Simulation summary

| compound | symmetry | system | method | remark | result |
|---|---|---|---|---|---|
| CdZn7S7Se | P3m1 | neutral S vacancy (site 4 of 7), 48-atom cell | DD-RSH-CAM | - | calculated widest gap near the Fermi level 2.285 eV; calculated gap between filled and empty levels 2.285 eV |
| ScFeCo2C | P4/mmm | Al substitutional on Co (Al(Co)), on 1 of 12 sublattice sites | SevenNet-0 (machine-learned potential) | - | substitution energy 0.26 eV |
| WMo3Se5Te3 | P1 | I substituting for Te (next to 2 Mo and 1 W), 1 in 6 | r2SCAN+D3(BJ) | - | substitution energy 0.99 eV |
| Sb2S2Te | R3m | freestanding sheet, 2-layer stack | r2SCAN+D3(BJ) | doubtful | electron affinity 3.98 eV |
| Zr2AsN | P4/mmm | - | r2SCAN meta-GGA | doubtful: the cell and its end members may not have kept one structure | energy of mixing from ZrN and ZrAs in the Fm-3m structure 579.9 meV/atom |
| Rb4BeP2 | R-3m | (11-20) surface, 11.5 Å film | HSE06 hybrid DFT | - | calculated smallest direct gap 1.024 eV |
| K2PdF4 | P4/mmm | O substituting for F, 1 in 16 | r2SCAN+D3(BJ) | - | net spin moment of the cell 1 μB; largest spin moment on one atom 0.560 μB |
| YMnPdSi2 | I-4m2 | (100) surface, 4.0 Å film | HSE06 hybrid DFT | - | net moment 0.89 μB per atom |
| Pd5Te(010) | C2/m | slab thickness = 11.9 Å | DFT (PBEsol) | - | density of states within about 0.2 eV of the Fermi level 0.652 states/eV per atom |
| LiScIrSb | F-43m | - | vdW-DF3-opt2 | - | hole mass (harmonic mean over directions) 0.317 m_e |
| TaW3S3Se5 | P1 | Re substituting for W (next to 1 S and 5 Se), 1 in 6 | HSE06+D3(BJ) | - | density of states within about 0.4 eV of the Fermi level 0.207 states/eV per atom |
| ordered W3Se1.5S0.5 | Amm2 | - | optB88-vdW | - | calculated band gap 0.00 eV |
| TaNbWMo(110) | F-43m | slab thickness = 9.1 Å | DFT (PBEsol) | - | surface energy 2.96 J/m² |
| Sc2AuAl3 | P63/mmc | - | DFT (PBEsol) | - | bulk modulus 107 GPa |
| SrPd2P4 | - | slab cut parallel to the (100) plane, thickness: approx. 10 Å, indexing: ordered cell, substitution: Sb for outermost P | BEEF-vdW | doubtful | density of states within about 0.2 eV of the Fermi level 0.170 states/eV per atom |
| RuO3(11-20) | P6322 | slab thickness = 11.8 Å | DFT (PBEsol) | - | calculated band gap 0.00 eV |
| Li2SrGeS4(100) | I-42m | slab thickness = 6.5 Å | SOGGA | - | electron affinity 3.65 eV |
| Au3Cu2 | - | (001) film, about 13 Å thick ({111} on the underlying tetragonal axes), with Ag for the outermost Au | vdW-DF3-opt2 | - | work function 4.52 eV |
| TlAlPo2(101) | I4/mcm | slab thickness = 10.7 Å | PET-MAD-S 1.6 (machine-learned potential) | - | surface energy 0.35 J/m² |
| PdBiTe(001) | P213 | slab thickness = 6.6 Å | optB88-vdW | - | calculated smallest direct gap 0.444 eV |
| LaMoN2 | P4/mmm | - | HISS | - | density of states within about 0.4 eV of the Fermi level 0.248 states/eV per atom |
| Li4SeO5 | C2/c | - | GW (G₀W₀@r2SCAN) | - | calculated widest gap near the Fermi level 5.962 eV; calculated gap between filled and empty levels 5.962 eV |
| Ti10Sn7 | P-31m | Sc substitutional on Ti (Sc(Ti)) (14-fold site), on 1 of 20 sublattice sites | PET-OMAD-S (machine-learned potential) | - | substitution energy -0.04 eV |
| GaAl4As3Sb2(100) | I-4m2 | slab thickness = 6.2 Å | HSE06 hybrid DFT | - | surface energy 0.72 J/m² |